First-principles data

Calculations on Cl on strained Si(111) (ε = +1%) with VASP (PBE) yield a grafting energy of -0.573 eV per site, an ionisation potential of 5.67 eV and an electron affinity of 5.16 eV. With VASP (PBE), we obtain for ⅔ Cl + ⅓ H on Ge(111) at +0.5% strain a grafting energy of -0.334 eV per site. With PBEsol, we obtain for the 1:1:1 Cl/F/H-terminated diamond (111) surface (ε = +2.5%) a grafting energy of 0.806 eV per site. With VASP (PBE), we obtain for ⅓ CN + ⅓ F + ⅓ P on the C face of 3C-SiC(111) at −0.7% strain a grafting energy of 0.658 eV per site, an ionisation potential of 9.10 eV and an electron affinity of 7.79 eV.